crystal; symmetry; functional; result
TaFeRhAl; No. 216; r2SCAN; Fe-projected spin moment magnitude from a calculation with spin-orbit coupling 1.81 μB
PbLuCuSe2S; No. 63; r2SCAN; calculated lowest direct energy gap with spin–orbit effects 1.56 eV
CaY2Au2; P4/mbm; r2SCAN; mean atomic volume 25.8 Å^3/atom
Zr4IrN2; Cmcm; r2SCAN; mean atomic volume 15.6 Å^3/atom